| Crystal | System | Functional | Remark | Result |
|---|---|---|---|---|
| hydroxyl-covered monoclinic HfO₂(-111) with OH densities of 2.3 nm⁻² (terminal) and 2.3 nm⁻² (bridging) | surface O atom (bonded to H and Hf, and to Ta of the adsorbate; 0.1 Å above the adsorbate-free surface's top heavy atom) beside the adsorbed product of the step O-H* + Ta(NMe2)5 → O-Ta(NMe2)4* + HNMe2, adsorbate coverage of 0.76 per nm² | r2SCAN+rVV10 | the product may have lower forms | bond length O-H 0.96 Å; bond length O-Hf 2.16 Å; bond length O-Ta (to the adsorbate) 2.21 Å |
| clean diamond C(100)(2×1), symmetric-dimer reconstruction | O atom (in OH; bonded to H, and to C of the surface) of reacted H2O (split into OH (on C) and H (on C)), adsorbate coverage of 0.99 per nm² | r2SCAN+rVV10 | other products may be lower | bond length O-H 0.97 Å; bond length O-C (to the surface) 1.40 Å; height above the adsorbate-free surface's top heavy atom 1.4 Å |
| α-cristobalite SiO₂(101) surface with 4.9 single silanol groups per nm² | surface O atom (bonded to H and Si, and to Al of the adsorbate; donating an H bond to Cl; 0.3 Å above the adsorbate-free surface's top heavy atom) beside intact adsorbed [AlMe2Cl]2, adsorbate coverage of 0.61 per nm² | r2SCAN+rVV10 | partly dissociated, with a bond stretched by over 18% | bond length O-H 1.00 Å; bond length O-Si 1.68 Å; bond length O-Al (to the adsorbate) 1.92 Å; hydrogen-bond length from H to its acceptor (donated to Cl) 1.98 Å |
| amorphous Ta₂O₅ with a surface OH density of 4.7 nm⁻² | surface O atom (bonded to H and Ta, and to Al of the adsorbate; 2.2 Å below the adsorbate-free surface's top heavy atom) beside the adsorbed product of the step O-H* + AlEt3 → O-AlEt2* + C2H6, adsorbate coverage of 0.79 per nm² | r2SCAN+rVV10 | one small patch, and a learned potential made the glass; the surface is metastable, as it has a lower form; the product may have lower forms | bond length O-H 0.97 Å; bond length O-Ta 2.13 Å; bond length O-Al (to the adsorbate) 1.88 Å |
| H–Ge(100)(2×1) with one Ge–H bond per dimer atom | O atom (in OH; bonded to H, and to Ge of the surface) of reacted atomic O (turned into OH (with H from the slab, on Ge)), adsorbate coverage of 0.78 per nm² | r2SCAN+rVV10 | other products may be lower | bond length O-H 0.96 Å; bond length O-Ge (to the surface) 1.80 Å; height above the adsorbate-free surface's top heavy atom 1.6 Å |
| hydroxylated monoclinic ZrO2(-111), with 4.5 bridging OH per nm² | surface O atom (bonded to H and Zr, and to Si of the adsorbate; 0.6 Å above the adsorbate-free surface's top heavy atom) beside intact adsorbed SiH4, coverage 0.75 per nm² | r2SCAN+rVV10 | a bond of the surface opens | bond length O-H 0.96 Å; bond length O-Zr 2.20 Å; bond length O-Si (to the adsorbate) 1.82 Å |
| clean (0001) surface of hexagonal La₂O₃ | O atom (bonded to H and C, and to 2 La of the surface) of intact adsorbed HCOOH, adsorbate coverage of 0.83 per nm² | r2SCAN+rVV10 | at best metastable, as a reacted form is lower; a bond of the surface opens | bond length O-H 0.96 Å; bond length O-C 1.58 Å; shortest bond length O-La (to the surface) 2.69 Å; longest bond length O-La (to the surface) 2.70 Å; height above the adsorbate-free surface's top heavy atom 1.2 Å |
| AlN(0001) slab with a mixed top termination of 75% Al–OH and 25% Al–H₂O | surface O atom (bonded to H and Al, and to Mo of the adsorbate; donating an H bond to O; 0.1 Å above the adsorbate-free surface's top heavy atom) beside intact adsorbed MoO2Cl2, adsorbate coverage of 1.00 per nm² | r2SCAN+rVV10 | the slab has an unscreened polarization field; the surface is metastable, as it has a lower form | bond length O-H 1.03 Å; bond length O-Al 1.84 Å; bond length O-Mo (to the adsorbate) 2.16 Å; hydrogen-bond length from H to its acceptor (donated to O) 1.55 Å |
| bare Pt(111) | O atom (in OH; bonded to H, and to 2 Pt of the surface) of the adsorbed product of the step H2O → OH* + H* (H2O dissociates at a bond to H), coverage 0.94 per nm² | r2SCAN+rVV10 | the program warned about the relaxation's electronic state; the product may have lower forms | bond length O-H 0.97 Å; bond length O-Pt (to the surface) 2.13 Å; height above the adsorbate-free surface's top heavy atom 1.6 Å |
| pristine Pd(111) | O atom (bonded to H and C, and to Pd of the surface) of intact adsorbed MeOH, adsorbate coverage of 0.95 per nm² | r2SCAN+rVV10 | - | bond length O-H 0.97 Å; bond length O-C 1.44 Å; bond length O-Pd (to the surface) 2.28 Å; height above the adsorbate-free surface's top heavy atom 2.3 Å |
| Si(110), with one H on each top Si atom | O atom (in CH3O2; bonded to H and C) of reacted HCOOH (turned into CH3O2 (with H from the slab, on Si)), coverage 0.80 per nm² | r2SCAN+rVV10 | other products may be lower | bond length O-H 0.96 Å; bond length O-C 1.40 Å; height above the adsorbate-free surface's top heavy atom 2.8 Å |
| pristine Ag(111) | O atom (in OH; bonded to H, and to 3 Ag of the surface) of the adsorbed product of the step H2O → OH* + H* (H2O dissociates at a bond to H), adsorbate coverage of 0.87 per nm² | r2SCAN+rVV10 | the product may have lower forms | bond length O-H 0.96 Å; shortest bond length O-Ag (to the surface) 2.26 Å; longest bond length O-Ag (to the surface) 2.27 Å; height above the adsorbate-free surface's top heavy atom 1.4 Å |
| hydroxylated α-Al₂O₃(0001) surface with 15.3 bridging OH groups per nm² | surface O atom (bonded to H and 2 Al, and to Al of the adsorbate; donating 2 H bonds to O; level with the adsorbate-free surface's top heavy atom; one of 3 alike) beside intact adsorbed AlI3, adsorbate coverage of 0.73 per nm² | r2SCAN+rVV10 | - | bond length O-H 0.98 Å; shortest bond length O-Al 1.90 Å; longest bond length O-Al 2.03 Å; bond length O-Al (to the adsorbate) 1.97 Å; shortest hydrogen-bond length from H to its acceptor (donated to O) 2.08 Å |